Computed values

According to PET-MAD-S 1.6 (machine-learned potential), CuGa3As2Se2 [P-4m2, no. 115] has an elastic stiffness constant C44 of 44.72 GPa, a Hill-averaged Poisson ratio of 0.271, an isotropic aggregate VP of 4.489 km/s, a shear sound speed (polycrystalline) of 2.514 km/s and a θD^el of 295.6 K.
At the DFT-PBEsol level, ZnY2O4 [Fd-3m, no. 227] shows an elastic stiffness constant C44 of 66.99 GPa, a Hill-averaged Poisson ratio of 0.290, an isotropic aggregate VP of 6.408 km/s, a shear sound speed (polycrystalline) of 3.487 km/s and a θD^el of 480.5 K.